Task: estimate the r2SCAN+U result for KTl2WF6 (space group P21/c).
Answer: W spin moment magnitude (with SOC) 1.49 μB and net μ$_{spin}$ (SOC) 2.96 μB per formula unit

Q: What does r2SCAN meta-GGA give for LiAmS$_2$ (space group R-3m)?
A: The Am spin moment magnitude (with SOC) is 5.66 μB and the net μ$_{spin}$ (SOC) is 5.84 μB per formula unit.